First-principles data

Q: What does r2SCAN meta-GGA give for Tl3RbS2 (space group P-4m2) (at 0.5 GPa)?
A: The frequency of the lowest Γ-point optical mode (negative values denote imaginary frequencies) is -86.60 cm-1.

Task: estimate the HSE12s result for monoclinic InGaSSe₂ (space group Cc, monoclinic).
Answer: isotropic shear modulus μ (Hill approximation) 16.69 GPa, isotropic Young's modulus in the Voigt–Reuss–Hill (VRH) scheme 41.11 GPa, highest phonon frequency at q = 0 for the cell used in the calculation 391.8 cm-1, ΔE_mix vs. Imm2 Ga₂SSe₂ and Imm2 In₂SSe₂ -1.633 meV/atom, Poisson's ratio (Voigt–Reuss–Hill average) 0.232 and polycrystalline longitudinal sound velocity 3.205 km s⁻¹

Task: estimate the DFT (PBEsol) result for tetragonal Cd₂Y₆Ga₃Si (space group I4mm, tetragonal) (remark: without LO-TO splitting).
Answer: highest-frequency Γ mode without LO–TO splitting 243 cm-1

Q: What does DFT-LDA give for tetragonal Al₅P₄Sb (space group I4̄, tetragonal)?
A: The directionally averaged hole effective mass (harmonic mean) is 0.316 m₀.

Task: estimate the AM05 result for Sc2ZrPt3 (space group Immm).
Answer: D(E) averaged from about 0.2 eV below to about 0.2 eV above EF 0.532 states/eV per atom

Task: estimate the r2SCAN meta-GGA result for cubic MnWV₄ (space group F4̄3m, cubic).
Answer: net magnetization 0.29 μB per atom

Q: What does DFT (PBEsol) give for Ta2W2MoN5 (space group P3m1) (+1.6% uniaxial strain along [0001])?
A: The average volume per atom is 10.3 Å^3/atom.

Task: estimate the evGW0@r2SCAN result for CsLiI2 (space group P4/nmm) (-1.5% uniaxial strain along [001]).
Answer: theoretical VBM–CBM gap 5.99 eV

Task: estimate the MACE-MPA-0 (machine-learned potential) result for hexagonal PbTe (space group P6₃/mmc, hexagonal) (+2.4% biaxial strain in the (11-20) plane).
Answer: frequency of the lowest Γ-point optical mode (negative values denote imaginary frequencies) -39.92 cm-1

Task: estimate the DFT (PBEsol) result for rhombohedral Zr₂CSn (space group R3̄m, rhombohedral).
Answer: Debye characteristic temperature from elastic data 371.8 K

Task: estimate the HISS result for rhombohedral Sr₂LaBiO₆ (space group R3̄, rhombohedral) (on the lattice of Ca2LaBiO6) (remark: without LO-TO splitting).
Answer: highest-frequency Γ mode without LO–TO splitting 744 cm-1

Q: What does TM give for Sr4Br7Cl (space group Pm)?
A: The heat of formation is -2.41 eV per atom.

Q: What does HSE06 hybrid DFT give for monoclinic NaLi₃Be₂S₄ (space group Cm, monoclinic) (at 4 GPa)?
A: The a is 11.48 Å, the lattice parameter b is 5.169 Å, the lattice constant c is 5.607 Å, the density is 2.173 g/cm^3, the mean nearest-neighbour distance is 2.240 Å and the minimum distance from S to its nearest neighbors is 2.070 Å.

Task: estimate the r2SCAN+SOC result for TiMoRu2 (space group Cmcm) (on the lattice of TiTaRu2).
Answer: D(E) averaged from about 0.2 eV below to about 0.2 eV above EF 0.906 states/eV per atom

Task: estimate the BEEF-vdW result for monoclinic WNi₂Pt₂ (space group C2/m, monoclinic).
Answer: D(E) averaged from about 0.4 eV below to about 0.4 eV above EF 0.934 states/eV per atom and highest phonon frequency at q = 0 for the cell used in the calculation 212.9 cm-1

Task: estimate the DFT-LDA result for triclinic InHSe (space group P1̄, triclinic) (remark: doubtful: it relaxed to a cell whose proportions differ from the given one's by over 8%).
Answer: frequency of the lowest Γ-point optical mode (negative values denote imaginary frequencies) 39.94 cm-1